Calculated properties

| compound | symmetry | system | measured | functional | remark | result |
|---|---|---|---|---|---|---|
| SnO2 | - | (100) slab, about 7 Å thick | - | r²SCAN+rVV10 | - | ionization potential (IP) 8.4 eV |
| galena (PbS) | - | (001) surface plane, 11.8 Å film | - | LDA | doubtful: it includes the strain energy of another functional's geometry | surface energy per unit area 0.3 J/m^2 |
| AlSc2N3(001) surface | Immm | 4.6 Å film | - | PBE | - | surface energy per unit area 2.9 J/m^2 |
| ZnAs | Pbca | (010) surface, 11.0 Å film | - | SCAN | doubtful: it includes the strain energy of another functional's geometry | surface energy per unit area 0.6 J/m^2 |
| W2Nb2S7Se | Pm | - | - | optB88-vdW | doubtful | density of electronic states g(E) within roughly 0.4 eV on either side of the Fermi level 0.460 states/eV per atom |
| PbTl(11-20) surface | R-3m | 5.1 Å film | - | LDA | - | nearest-neighbor distance averaged over all atoms 3.279 Å; slab thickness between the outermost nuclei 3.375 Å; shortest interatomic distance 3.128 Å |
| Co | - | (111) slab, about 10 Å thick, with Fe for the outermost Co | - | vdW-DF | - | net magnetic moment μ 1.9 μB/atom |
| beta-Sn3N4 | - | C substituting for N (site 1 of 2), 1 in 16 | - | PBEsol | - | total magnetization of the cell 1 μ_B; max. atomic spin moment ms 0.371 μ_B |
| GaAl2P3 | P3m1 | Si substituting for P (next to 1 Al and 3 Ga), 16.7% Si | - | PBE | doubtful | total magnetization of the cell 0.306 μ_B; max. atomic spin moment ms 0.078 μ_B |
| GeSb2Te4 | R3m | - | GeSb2Te4 (phase not stated): formation enthalpy = -92 kJ/mol | MACE-MPA-0 (machine-learned potential) | doubtful: it includes the strain energy of another functional's geometry | formation energy per atom -0.1 eV/atom |
| cubic PdSe2(001) surface | - | 6.2 Å film | - | PBE | doubtful | density of electronic states g(E) within roughly 0.2 eV on either side of the Fermi level 0.262 states/eV per atom |
| TiGeO4 | Cmmm | neutral Ge vacancy, 24-atom cell | - | PBE | - | total magnetization of the cell 4 μ_B |